DFT results

## an O vacancy near the interface of SiO2 on the polar faces of 4H-SiC (model 3), 5.2 Å into the amorphous SiO2 from interface 2, the C face, (000-1), of 4H-SiC against SiO2, at a site bonded to 2 Si
DFT-r2SCAN results
remark: one site in one model; not converged with the cell's size; the same calculation in HSE06 missed its lab check
E_t − E_v (+2/0), 4H-SiC: 0.16 eV